Crystal, System, Method, Remark, "EA (bulk band edge, mean of both faces) [eV]"
vacuum-separated HfO2 (111) slab containing 5 cation layers and constructed from the monoclinic structure (space group P21/c), "biaxial strain ε = -3%, bare surfaces", r2SCAN+rVV10, not checked against measurements; the k-mesh can miss a band edge, 2.66
unsupported (110) thin film of I41/amd anatase TiO2 with a thickness of 12 metal-atom layers, clean surface, HSE06 on r2SCAN+rVV10 geometries, not checked against measurements; the k-mesh can miss a band edge, 4.34